DFT results

When Ni2Al3 (P-3m1, No. 164) (D5_13, tensile loading in the [0001] direction under uniaxial stress) is calculated with r2SCAN, the interatomic distance of the most elongated Ni-Al neighbor pair at 0% strain in tension is 2.441 Å, the interatomic distance of the most elongated Ni-Al neighbor pair at 1% strain in tension is 2.465 Å, the interatomic distance of the most elongated Ni-Al neighbor pair at 2.5% strain in tension is 2.504 Å, the interatomic distance of the most elongated Ni-Al neighbor pair at 5% strain in tension is 2.568 Å, the interatomic distance of the most elongated Ni-Al neighbor pair at 7.5% strain in tension is 2.636 Å and the interatomic distance of the most elongated Ni-Al neighbor pair at 10% strain in tension is 2.707 Å.